Crystal, Case, Method, Remark, Result
adsorbed Cl on CO-precovered (5.7 nm⁻²) Ni-terminated δ-Ni2Si(100) (cell axes ordered b < a < c), lateral cell area: 1.05 nm², rev-vdW-DF2, this method missed its lab check on clean surfaces, binding energy to the surface (negative if bound) -3.24 eV; adsorption energy relative to that on the clean surface (positive = destabilized) 0.32 eV
aluminium nitride, "Al-site Mn (Mn_Al), charge +1, spin 3/2, about Cs symmetry, nucleus: Mn with 4 N at 1.87 to 1.90 Å, part of the defect and with the most spin", DD-PBE0 on HSE06 geometries, -, integrated spin magnetization in the atom's Voronoi volume 3.028 electrons
"substitutional zinc (Zn_Al) near the interface in an amorphous Al2O3-on-In3GaZn2O8 stack, both layers amorphous", "0.3 Å into the amorphous In3GaZn2O8 from interface 1, at a site bonded to 5 O, Fermi level at the VBM of amorphous In3GaZn2O8, against hcp Zn and fcc Al", DFT-HSE06, one site in one model; not converged with the cell's size; a hybrid's energy for a metal is a doubtful reference; not checked against measurements, formation energy of the defect with charge q = +1 4.61 eV
amorphous SiO2 on amorphous InGaZnO4 (model 2), Si atom (bonded to 1 F at 1.57 Å and 3 O at 1.59 to 1.61 Å; bonded to the added F; 3.7 Å into the amorphous SiO2 from the interface) at an O vacancy with added 2 F (charge 0; 5.3 Å into the amorphous SiO2 from the interface) in a stack, HSE06 ΔSCF, atoms' shifts narrowly missed their lab check; one small model of the interface; the frozen core made Si's shifts 12% too large in test molecules, ΔBE(Si 2p) vs. the interior mean of defect-free amorphous SiO2 0.13 eV